Simulation summary

## NbLaSn$_{2}$O$_{6}$ [C2/m]
MACE-MPA-0 (machine-learned potential) results
bulk modulus: 80 GPa

## SnO [Pmn21], +2% uniaxial strain along [001], other dimensions held
revPBE+D3(BJ) results
remark: doubtful: it relaxed to a cell whose proportions differ from the given one's by over 8%
electron effective mass: 0.29 m_e